compound  symmetry  system  functional  remark  result
triclinic Mn3Al8CdSi  P1, #1  two solute atoms near each other  DFT (PBEsol)  doubtful: the cells may be in different spin or electronic states, so their differences needn't come from the stated change  energy of the pair relative to the two isolated defects 0.197 eV
NaYTl2Cl6  R-3  (11-20) surface, 11.3 Å film  hybrid DFT (HSE06)  -  IP 7.54 eV
trigonal RbKAg2Te2  P-3m1, #164  -  r2SCAN+D4  doubtful: it includes the strain energy of another functional's geometry  heat of formation -0.74 eV per atom
cubic Ca6HfSe2S6  Fm-3m, #225  -  GW (G₀W₀@r2SCAN)  -  calculated E_gap 4.10 eV
tetragonal Ta3Ru4Al  P4/mmm, #123  -  DFT (PBEsol)  -  density of states N(E) averaged over approximately E_F ± 0.2 eV 0.643 states/eV per atom; Hill shear modulus 100.9 GPa; aggregate Young's modulus Y (VRH) 267.6 GPa; stiffness matrix element C11 420.5 GPa; stiffness matrix element C12 161.8 GPa; stiffness matrix element C13 197.8 GPa
hexagonal Fe6BGe2  P-62m, #189  -  MGGAC  -  net magnetization 1.53 μB per atom
monoclinic Hf3ZrZn2In5  Pm, #6  -  PET-OMat-S (machine-learned potential)  -  heat of formation -0.20 eV per atom
tetragonal Ir5Rh4  I4/mmm, #139  (100) surface, 4.0-Å-thick slab  DFT (r2SCAN)  -  mean nearest-neighbour distance 2.534 Å; z_max − z_min of the slab's atomic positions 2.486 Å; minimum atomic pair distance r_min 2.463 Å
trigonal ZrSn2S2Se4  P3m1, #156  substitutional bismuth on the tin site (next to 3 S and 3 Se), sublattice concentration 1/8  r2SCAN+D3(BJ)  doubtful: the moment doesn't fit the electron count, so bands are partly filled on this k-mesh  total magnetization of the cell 0.556 μ_B; highest spin magnetic moment among all atomic sites 0.051 μ_B
monoclinic Zr5NbC6  C2/m, #12  (010) surface, 14.7-Å-thick slab  r2SCAN+SOC  doubtful: it includes the strain energy of another functional's geometry  γ_surf 3.33 J m⁻²
Fe3PtNi2  -  (110)-oriented film, ca. 7 Å thick, in the ordered crystal's own setting  DFT (PBEsol)  -  WF 4.88 eV
Sn2SSeTe2  C2/m  neutral S-on-Sn antisite (next to 2 Se and 4 Te), 36-atom cell  DFT (r2SCAN)  -  density of states N(E) averaged over approximately E_F ± 0.4 eV 0.209 states/eV per atom